Calculated properties

Formula & Space group & Case & Functional & Remark & Quadrupole coupling constant C$_Q$(²⁷Al) [MHz] & Voronoi spin population of the atom [electrons] \\
\hline
wurtzite AlN & P6$_3$mc & W$_\text{Al}$ defect, charge -1, spin 2, about Cs symmetry, nucleus: Al with 4 N at 1.83 to 1.90 Å, 3.32 Å from the atom with the most spin, mean of 2 alike & r2SCAN on HSE06 geometries & sensitive to the k-mesh & -3.53 & 0.023 \\